Calculated properties

Calculations on InGaAl2BP5 (Cm) with hybrid DFT (HSE06) yield a mean distance from the P site to its first shell of neighbours of 2.306 Å.

Calculations on Al₄AuCo₂ (Imm2) with MACE-MPA-0 (machine-learned potential) (remark: doubtful: it relaxed to a cell whose proportions differ from the given one's by over 8%) yield a bulk modulus of 122 GPa.

Calculations on C₂CuN₂Se₂ (C2/m) (pressure: 0.5 GPa) with HSE06+D3(BJ) (remark: doubtful) yield a largest spin moment on one atom of 0.383 μB.

With GW (G0W0 from r2SCAN), we obtain for Cd6S2SeTe3 (Cm) (-2% biaxial strain in the (001) plane) a calculated smallest direct gap of 1.229 eV.

With DFT (PBEsol), we obtain for Mn2Pd3Ni5 (P4/mmm) a net magnetic moment of 1.03 μB/atom.

Calculations on AlCaPt₂Si (P4/nmm) with MS-B86bl yield a volume of 18.0 Å³/atom.

Calculations on GdLa₆Se₈ (Fm-3m) (-3.6% (001) biaxial strain) with hybrid DFT (HSE06) yield a calculated band gap of 0.00 eV.

With DFT (LDA), we obtain for Ag₂LiMg₃ (P4/mmm) a density of states within about 0.2 eV of the Fermi level of 0.323 states/eV per atom.

With rVV10, we obtain for C₈H₂₆Al₂N₄ (P-1) ((001) in-plane biaxial strain of +2%, no out-of-plane cell relaxation) an energy relative to the unstrained cell of 0.441 meV/atom and a mean in-plane stress, positive in tension of 0.461 GPa.

Calculations on CsPZn (P-6m2) (-2.4% uniaxial deformation along [1-100]) with PBEsol+D3(BJ) yield a calculated band gap of 0.55 eV.

With WC, we obtain for As₃GaIn₃P (P4/mmm) (remark: doubtful: it includes the strain energy of another functional's geometry) a formation energy of -0.04 eV/atom.

With hybrid DFT (HSE06), we obtain for AsLi₂S₄Tl (I-42m) (+1% (100) biaxial strain) a lattice constant c of 8.422 Å, a density of 3.795 g/cm³, a mean distance to the nearest neighbour of 2.386 Å, a shortest distance from Tl to its first shell of neighbours of 3.167 Å, a longest distance from Tl to its first shell of neighbours of 3.449 Å and a strain normal to the (100) plane of -0.856 %.

With r2SCAN+rVV10, we obtain for Cl₆NiRa (R-3m) a volume of 24.3 Å³/atom.

Calculations on Cs2GeCl5Br (I4mm) with hybrid DFT (HSE06) yield a calculated band gap of 3.28 eV.

With DFT (PBEsol), we obtain for CoHg₃Ti₄ (P4/mmm) (remark: doubtful: it relaxed to a cell whose proportions differ from the given one's by over 8%) a lowest optical phonon at the zone centre (negative if imaginary) of 31.63 cm⁻¹.

With DFT (r2SCAN), we obtain for Au₂LaPt (C2/c) (pressure: 1.5 GPa) a longest distance from Pt to its first shell of neighbours of 3.102 Å and a change in volume of -1.268 %.

Calculations on WCu7 (Fm-3m) (on the lattice of WCo7) with BEEF-vdW yield a net magnetic moment of 0.17 μB/atom.

With r2SCAN+rVV10, we obtain for AuSnZr₆ (Pm-3) a volume of 21.3 Å³/atom.

Calculations on RuPd2Au6 (Immm) with GAM (remark: doubtful) yield a density of states within about 0.2 eV of the Fermi level of 0.801 states/eV per atom and a largest spin moment on one atom of 2.208 μB.

With MACE-MPA-0 (machine-learned potential), we obtain for CsLaO₆RbRu (F-43m) a bulk modulus of 94 GPa.

With DFT (PBEsol), we obtain for Ag₂Ga₂Y (I4/mmm) a calculated band gap of 0.00 eV.

Calculations on La₅Nb₂O₁₂ (C2/m) with optB86b-vdW (remark: doubtful: it includes the strain energy of another functional's geometry) yield a formation energy of -3.45 eV/atom.

Calculations on CaMgSi₇Sr (P-4m2) with DFT (PBEsol) yield a volume of 19.6 Å³/atom.

With DFT (PBEsol), we obtain for FeCo8 (I4/mmm) (-2% uniaxial strain along [100]) a density of states within about 0.2 eV of the Fermi level of 1.056 states/eV per atom, a spin polarisation near the Fermi level of -68.42 %, a largest spin moment on one atom of 2.523 μB and a uniaxial stress, positive in tension of -6.242 GPa.